Computed values

Compound & System & Method & Remark & Result \\
\hline
adsorbed WOCl2 on Si-terminated tetragonal WSi2(112) & - & detailed balance with unit sticking on RPBE//rev-vdW-DF2 & the same calculation in rev-vdW-DF2 missed its lab check on binding energies; may be bound too weakly, as this method favours another spin; some starts fell apart, so it may be short-lived & log10 of the thermal desorption rate constant k_des in s⁻¹ at 200 °C -8.1; log10 of the thermal desorption rate constant k_des in s⁻¹ at 300 °C -3.4; log10 of the thermal desorption rate constant k_des in s⁻¹ at 400 °C -0.2 \\
W-doped InGaZnO4 (R3m, 25% of Ga sites substituted, 3.1×10²¹ cm⁻³) & crystal with Ga and Zn in separate layers, periodic array of neutral dopants, at the undoped r2SCAN lattice, site symmetry m, no spin-orbit coupling & HSE06 on r²SCAN geometries & this method missed its lab check; another form is close in energy, and other methods may prefer it; dopant states pin the Fermi level, so the carrier count is an estimate & optical effective mass along the c axis (undoped host, rigid bands, same electron concentration) 0.338 mₑ; rigid-band optical mass m*_opt perpendicular to c of the undoped crystal at matched electron density 0.329 mₑ \\
wurtzite-phase Al0.67Sc0.33N(0001) layer between two niobium (110) contacts held at the same potential & 8 cation planes thick, ordered alloy with zigzag chains of the rarer cation, bcc Nb strained to fit the film, abrupt single-domain model & RPBE on r²SCAN+rVV10 geometries & the same calculation in r2SCAN+rVV10 missed its lab check; the electrode is strained by up to 5.1%; includes any change in the interface's bonding & change in the interfacial barrier EC − EF on ferroelectric switching (P away from minus toward the electrode) -0.09 eV \\
the gas-phase reaction PMe2(nPr) → PMe2 + nPr & - & ωB97M-V//PBE0-D3(BJ) & - & bond dissociation enthalpy (BDE) at 298 K 303.0 kJ/mol; Gibbs free energy change of the reaction at 298 K and 1 bar 246 kJ/mol; Gibbs free energy change of the reaction at 500 K and 1 bar 207 kJ/mol; Gibbs free energy change of the reaction at 700 K and 1 bar 167 kJ/mol \\